Calculated properties

Within PBEsol, As2Ba3Be3H3P (space group R3) is found to have a static dielectric constant of 15.

Within PBEsol, magnesium germanium nitride (space group Cm) is found to have a static dielectric constant of 10.

BeMg3SeTe3 (space group Cm) was studied in r2SCAN, where its static dielectric constant equals 8.

Within PBEsol, lutetium hafnate (space group C2/m) is found to have a static dielectric constant of 10.

Within PBEsol, GeS4Si (space group I-4) is found to have a static dielectric constant of 9.

Within r2SCAN, the scandium indium aluminum nitride Sc2InAlN4 (space group Pm) (+2% uniaxial deformation along [010]) is found to have a static dielectric constant of 13.

Within r2SCAN, Ga2PoS4 (space group I4/m) is found to have a static dielectric constant of 13.

Rb2NaRhI4Br2 (space group C2/m) (at 2 GPa) was studied in PBEsol (remark: doubtful), where its static dielectric constant equals 10.

Within r2SCAN, AgScSeTe (space group R-3m) (at 1 gigapascals) is found to have a static dielectric constant of 24.

Within PBEsol, Mg2ZnSSeTe (space group C2) is found to have a static dielectric constant of 9.

Within PBEsol, the calcium silver titanium sulfide CaAg2TiS4 (space group I-4) is found to have a static dielectric constant of 11.

the rubidium lead zinc sulfide Rb2PbZn2S4 (space group C2/m) was studied in r2SCAN, where its static dielectric constant equals 17.

the gallium aluminum antimonide Ga3Al4Sb7 (space group I-4m2) was studied in PBEsol (remark: doubtful), where its static dielectric constant equals 16.

Within PBEsol, Rb2BaThTe4 (space group P2/m) is found to have a static dielectric constant of 12.

Within PBEsol, CsAuTe3 (space group C2/c) (remark: doubtful) is found to have a static dielectric constant of 25.

MgAg2HfTe4 (space group I-42m) was studied in PBEsol, where its static dielectric constant equals 11.

the rubidium gold chloride Rb2AuCl (space group P4/mmm) was studied in PBEsol, where its static dielectric constant equals 8.

Within PBEsol, AlBaN3Si (space group P21) is found to have a static dielectric constant of 14.

In the lab, Ga2O3 (C2/m) shows a static permittivity of 10 (approximate). beta-gallium oxide (space group C2/m) was studied in r2SCAN, where its static dielectric constant equals 11.

the rubidium magnesium phosphide RbMgP (space group P4/nmm) was studied in PBEsol, where its static dielectric constant equals 11.

Within r2SCAN, RbN3 (space group I4/mcm) (on the lattice of CsN3) is found to have a static dielectric constant of 9.

Within r2SCAN, Cl2HK3 (space group P-3m1) (-1.5% uniaxial deformation along [11-20]) is found to have a static dielectric constant of 6.

the yttrium indium gallium nitride Y2In3Ga3N8 (space group P3m1) was studied in PBEsol (remark: doubtful), where its static dielectric constant equals 14.

the magnesium cadmium zinc sulfide MgCdZnS3 (space group R3m) was studied in PBEsol, where its static dielectric constant equals 9.